Calculated properties

CoNi3GeSi3 [R3], Sn substituting for Ge, 1 in 4; r2SCAN+rVV10; density of states N(E) averaged over approximately EF ± 0.4 eV: 0.328 states/eV per atom
Sc4CuC2Sb [P-6m2], As substituting for Sb, 1 in 4; r2SCAN; a-axis lattice constant: 3.395 Å; c: 13.39 Å; mean dopant–neighbour distance over the 12 closest atoms: 3.193 Å; per-atom volume change ΔV/V0: -1.109 %
H₆CdI₂C₂N₂O₂ [P1̄], neutral missing iodine atom (VI), supercell of 30 atoms; rev-vdW-DF2; net spin magnetization integrated over the cell: 1 μ_B; largest on-site spin moment: 0.272 μ_B
TiV₃C₂P₂ (112̄0) surface [P3m1], 6.1 Å thick; r2SCAN; WF: 4.5 eV
HfTi₂MoN₄ [P3̄m1], neutral missing nitrogen atom (VN) (next to 3 Mo and 3 Ti), supercell of 32 atoms; rev-vdW-DF2; density of states N(E) averaged over approximately EF ± 0.4 eV: 0.550 states/eV per atom
Ru₆NiAl₇ [R3̄], aluminum-site germanium (GeAl) (next to 1 Ni and 7 Ru), 1-in-14 replacement; optB88-vdW (remark: doubtful: it includes the strain energy of another functional's geometry); substitutional energy: 0.9 eV
CsLiI₂ [P4/nmm]; HSE06; a-axis lattice constant: 5.621 Å; c: 10.74 Å; mass density: 3.853 g/cm3; mean NN distance: 3.071 Å; minimum nearest-neighbour distance: 2.715 Å
Ba₂SrIn₂As₄ [P1̄], arsenic-site antimony (SbAs) (3-fold site), 1-in-16 replacement; PBEsol+D3(BJ) (remark: doubtful: it includes the strain energy of another functional's geometry); substitutional energy: 0.4 eV
BaBF₅ [Pmn2₁]; HSE06; calculated widest DOS gap near the Fermi level EF: 9.835 eV; calculated gap between the highest occupied and lowest unoccupied levels: 9.835 eV
PtAu₄ [I4/m], neutral platinum self-interstitial (Ptᵢ), supercell of 30 atoms; r2SCAN; density of states N(E) averaged over approximately EF ± 0.4 eV: 0.377 states/eV per atom
Hg3S2Se [Cc], (010) surface, 12.7 Å film; rMS-RPBEl; VBM depth below vacuum: 5.3 eV
Hf₂PdP₂ [P6₃/mmc]; r2SCAN; E_f: -1.1 eV atom⁻¹
Na₂TlFeO₄ [P2/m], neutral missing oxygen atom (VO) (6-fold site), 32-atom supercell, referenced to the pure elements; r2SCAN+rVV10; formation energy E_f: 2.7 eV
Ca₅Ge₃O₁₁ [P1̄], germanium-site bismuth (BiGe) (site 3 of 3), 1-in-6 replacement; HSE06; a-axis lattice constant: 6.992 Å; unit-cell parameter b: 7.071 Å; c: 11.05 Å; mean dopant–neighbour distance over the 4 closest atoms: 2.103 Å; per-atom volume change ΔV/V0: 1.408 %
HfZrGa₂ (110) surface [I4₁md], 5.4 Å thick; HISS; WF: 4.9 eV
Y₂BiO₂ [I4/mmm], bismuth-site hafnium (HfBi), 1-in-5 replacement; r2SCAN; density of states N(E) averaged over approximately EF ± 0.4 eV: 0.143 states/eV per atom
U₂MoWB₈ [Amm2]; LDA (remark: doubtful); E_f: -0.5 eV atom⁻¹
MnNiN2 [I-42d], Zn substituting for Ni, 1 in 8; r2SCAN+rVV10; substitutional energy: 0.1 eV
La4PbGeI4 [C2/m]; HSE06+D3; calculated E_gap: 0.4 eV
Sc₅RuPd₄ [P4/mmm]; r2SCAN; density of states N(E) averaged over approximately EF ± 0.4 eV: 0.529 states/eV per atom
AuBiO₂ [C2/m], neutral missing gold atom (VAu) (site 2 of 2), 32-atom supercell, referenced to the pure elements; PBEsol; formation energy E_f: 0.6 eV
ZrTi₃Mn₂ [P4/mmm]; PBEsol; density of states N(E) averaged over approximately EF ± 0.4 eV: 1.215 states/eV per atom; VRH shear modulus G: 42.75 GPa; E_VRH: 116.8 GPa; c11: 274.4 GPa; c12: 100.9 GPa; c13: 92.27 GPa
Ag₄Al₇ [P1], silver-site lithium (LiAg) (site 2 of 4), 1-in-12 replacement; r2SCAN; substitutional energy: -0.5 eV
Ni₅Si₃ [P6₃/mcm]; HISS; density of states N(E) averaged over approximately EF ± 0.4 eV: 0.230 states/eV per atom